Computed values

ωB97X-D3(BJ) predicts that gaseous GeI2 (name: diiodogermylene) has a harmonic frequency ω_1 (of 3 modes, lowest first) of 80 cm^-1, a harmonic frequency ω_2 (of 3 modes, lowest first) of 256 cm^-1 and a harmonic frequency ω_3 (of 3 modes, lowest first) of 258 cm^-1.

LAK on r2SCAN geometries gives an O atom (of a hydroxyl; neighbours In at 2.15 Å (which has 5 O), In at 2.18 Å (6 O), In at 2.43 Å (7 O); H at 0.978 Å; 0.98 Å from the defect) at interstitial H (charge +1; as a hydroxyl; nearest metals In at 2.6 Å, In at 2.7 Å, In at 2.8 Å, Ga at 2.8 Å and Zn at 2.9 Å) in amorphous phase of InGaZnO4 (270 K/ps quench) (remark: such values missed their lab check; a learned potential made the glass; includes a lasting rearrangement of the glass) an oxygen-17 quadrupolar coupling C_Q of -5.52 MHz and an EFG asymmetry parameter η of 0.50.

harmonic transition-state theory on optB88-vdW//rev-vdW-DF2 gives the reaction Ir(CH2CHCH)* → Ir* + CH2CHCH* on Ir(111) (remark: the same calculation in rev-vdW-DF2 missed its lab check on barriers; the saddle has no imaginary mode on a rigid slab) a log10(k_1/s⁻¹), forward step, T = 200 °C of 3.0, a log10(k_1/s⁻¹), forward step, T = 300 °C of 4.6, a log10(k_1/s⁻¹), forward step, T = 400 °C of 5.7 and a log10 k_b (s⁻¹ per site, unit coverages) at 300 °C of 6.7.

HSE06 (partly with r2SCAN force constants) + T-matrix and Boltzmann transport predicts that the point defect Fe_Al in 2H-aluminum nitride (defects with charge -1 and 4 unpaired electrons, no phonon scattering by free carriers, mean over crystal directions) (remark: the same calculation in r2SCAN missed its lab check on dopants that give free carriers; the defect's scattering is probably a little low; leaves out scattering by the defect's spin or reorientation) has a lattice thermal conductivity (LTC) with 1 × 10^17 defects/cm^3 at room temperature of 339 W m-1 K-1, a lattice thermal conductivity κ_L (300 K, 1e18 defects/cm³) of 330 W m-1 K-1, a lattice thermal conductivity at room temperature for a defect concentration of 1 × 10¹⁹ cm⁻³ of 276 W m-1 K-1, a lattice thermal conductivity at room temperature for a defect concentration of 1 × 10²⁰ cm⁻³ of 141 W m-1 K-1 and a lattice thermal conductivity at room temperature for a defect concentration of 1 × 10²¹ cm⁻³ of 46.5 W m-1 K-1.